compound & symmetry & case & theory & remark & result \\
\hline
the aqueous cleavage of the Ge-H bond of GeF3-H by HF & - & 3 further explicit waters, etchant at 1 mol/L, associative path & PBE0-D3(BJ)/SMD//B3LYP-D4 & this method missed its lab check; the change with temperature is unreliable; ωB97M-V's barriers for Ge and SiGe are far above those from measured etch rates & log10 of the Eyring rate constant per bond (s⁻¹) at 80 °C and 1 M etchant -1.3 \\
amorphous Ga-Zn oxide (Ga:Zn = 1:2) & - & H atom (neighbours Zn at 1.74 Å (which has 4 O), Zn at 1.83 Å (4 O), Zn at 1.87 Å (4 O); nearest O at 2.28 and 2.35 Å) at interstitial H (charge 0; as H on metal; nearest metals Zn at 1.7 Å, Zn at 1.8 Å, Zn at 1.9 Å, Zn at 2.8 Å and Zn at 3.5 Å) & DFT (r2SCAN) & a learned potential made the glass; the structure isn't a minimum in HSE06; this form is never the stable one in HSE06 & ¹H isotropic hyperfine coupling constant 582 MHz; ¹H HFCC (smallest-magnitude principal component) 581 MHz; A_mid(¹H) (hyperfine principal value of intermediate magnitude) 582 MHz; largest-magnitude principal value of the ¹H hyperfine tensor 584 MHz \\
La3Se4 & I-43d & r2SCAN structure & r2SCAN + spin-orbit coupling + Boltzmann transport with a constant mean free path & not checked against measurements; without dispersion, so weakly bound layers or chains may lie too far apart & orbital MR (B ⊥ I, Bλ = 100 T nm, three-axis average) 0.75 %; orbital MR (B ⊥ I, Bλ = 1000 T nm, three-axis average) 21 %; three-axis-averaged longitudinal orbital magnetoresistance at Bλ = 100 T·nm 0.51 %; three-axis-averaged longitudinal orbital magnetoresistance at Bλ = 1000 T·nm 11 % \\
bulk CuO & P21/c & etch reaction CuO(s) + 2 Hhfac(g) → Cu(hfac)2(g) + H2O(g) & HSE06-D3(BJ)//r2SCAN+rVV10 & only r2SCAN+rVV10 has a lab check's verdict; r2SCAN+rVV10 distorts this crystal's cell & overall reaction energy, normalised to the number of atoms removed -0.03 eV \\
beta-Si₃N₄ & - & B(Si)-C(Si) associate, charge +1, spin 1, about Cs symmetry, nucleus: N with 3 Si at 1.70 to 1.73 Å, 2.59 Å from the atom with the most spin & r2SCAN on HSE06 geometries & in a test radical the isotropic part was over 25% off the all-electron value & isotropic part of the nitrogen-14 hyperfine tensor 4.06 MHz; nitrogen-14 anisotropic hyperfine parameter (A∥ − a)/2 2.54 MHz \\
polar o-phase (Pca21) ZrO₂ (011) film with 6 layers of metal ions and vacuum on both sides & - & polar c axis, OH⁻ groups added to the positive face and H⁺ ions to the negative face, 1 of each per 38 Å² surface cell & r2SCAN+rVV10 & not checked against measurements & ⟨dM–O⟩ for μ_2-O at the positive polar surface 1.99 Å; average net atomic charge (Bader) of oxygen with 2 cation neighbors at the polarization's positive face -1.26 e; ⟨dM–O⟩ for μ_3-O at the positive polar surface 2.11 Å; average net atomic charge (Bader) of oxygen with 3 cation neighbors at the polarization's positive face -1.30 e; mean bond length ⟨d⟩ between OH and its 1 cation neighbour on the face with positive bound charge 1.94 Å; average Bader charge of OH coordinated to 1 cation on the positively polarized surface -0.64 e \\
amorphous indium gallium zinc oxide with an atomic ratio of In:Ga:Zn = 2:1:1 & - & O atom (of those within 4 Å) whose 1s level changes most at an O vacancy (charge +2) & r2SCAN with a full core hole & such values missed their lab check; a learned potential made the glass; some sites aren't minima in HSE06; some sites include a lasting rearrangement of the glass & shift in the centre of gravity of the O K-edge absorption with respect to the same atom in the absence of the defect, mean across 16 sites -0.02 eV; shift in the center of gravity of the O K-edge absorption spectrum relative to the same atom in the defect-free structure, lowest value among 16 sites -0.39 eV; highest value over 16 sites of the oxygen K-edge X-ray absorption centroid shift, referenced to the same atom without the defect 0.57 eV; standard deviation (1σ) of the O K-edge absorption centroid shift over 16 sites 0.27 eV \\
titanium silicide (TiSi₂) & Fddd & Co(Ti), a shortest, b intermediate, c longest & PBEsol + defect scattering theory & not checked against measurements & Δρ0,avg/c in the dilute limit 36.2 μΩ cm per at.% \\
gaseous MgEt(OH)⁻ & - & doublet, anion of: ethyl(hydroxo)magnesium & ωB97X-D3(BJ) & - & Mg–C distance (center to ligand) 2.150 Å; Mg–O distance 1.876 Å; angle C-Mg-O 124 deg \\
gas-phase dissociation TaF4(OiPr) → TaF4 + OiPr & - & - & B2GP-PLYP-D3(BJ)//ωB97X-D3(BJ) & not checked against measurements & bond dissociation energy (BDE) at 0 K 4.91 eV \\
aqueous [TaO(C6H4NO2)(OH)2(H2O)] & - & distorted octahedral, singlet, ligand bound by 1 carboxyl O and 1 ring N; ligand, in any protonation state: picolinate & B3LYP-D4/C-PCM with no outer waters & - & length of the O–H bond to the most positive H atom 0.971 Å; vibrational zero-point energy 385.9 kJ/mol; coordination number of Ta 6 \\
α-quartz SiO₂ & P3₂21 & Mg(Si)-Hᵢ associate, C1 geometry, q = -1 & PBEsol at r2SCAN's lattice & - & H–O bond length at the defect (72-site supercell, single k-point) 1.007 Å; hydrogen–oxygen contact distance to the closest acceptor in front of the defect's H (supercell of 72 sites, single-k-point sampling) 1.827 Å \\
InGaZnO₄ (amorphous, quench rate = 3 K/ps) & - & O atom (bonded to 1 In, 2 Ga and 1 Zn; 2.70 Å from the defect) at an O vacancy holding one H (charge +1; as H on metal; the missing O was bonded to 3 In; nearest metals In at 1.9 Å, In at 2.2 Å, In at 2.3 Å, Ga at 2.9 Å and Ga at 3.5 Å) & LAK on r2SCAN geometries & such values missed their lab check; a learned potential made the glass & ¹⁷O quadrupolar coupling constant C_Q 4.67 MHz \\
short-circuited Cr/o-Hf₀.₅Zr₀.₅O₂/Cr heterostructure (polar Pca2_1 phase, all layers (111)-oriented) & - & single-domain cation-ordered film of 6 cation layers, sharp interfaces, bcc Cr electrodes strained to the film lattice, P relative to cubic fluorite & LDA on r2SCAN+rVV10 geometries & the same calculation in HSE06 missed its lab check; the electrode is strained by up to 6.0%; sensitive to spin & EC − EF at the interface that the polarisation points away from 0.85 eV; Schottky barrier for electrons ΦBn (P toward the contact) 1.20 eV; p-type Schottky barrier with polarisation pointing away from the interface 3.13 eV; hole Schottky barrier height with polarization pointing toward the interface 2.78 eV \\
Si₀.₅Ge₀.₅(100)-(2×1) slab with one Cl adsorbed on each atom of the surface dimers & - & reaction Cl* + AsH3 → AsH2* + HCl, surface cell area 1.22 nm² & r2SCAN+rVV10 & not checked against measurements; one random arrangement of the alloy & reaction energy to the adsorbed products, relative to the separated reactants 0.24 eV; reaction energy to the fully separated products, referenced to the separated reactants 0.27 eV; desorption energy of the gaseous by-product 0.03 eV \\
clean (111) surface of copper & - & C atom (bonded to 3 H and C) of intact adsorbed BuNH2, θ = 1.14 nm⁻² & PBEsol ΔSCF on r2SCAN+rVV10 geometries & not checked against measurements; the hole is probably overscreened in this small cell & core-level C 1s binding-energy shift (relative to C bonded to 3 H and C in gaseous BuNH2, after adding the adsorbate-free surface's work function) -0.82 eV \\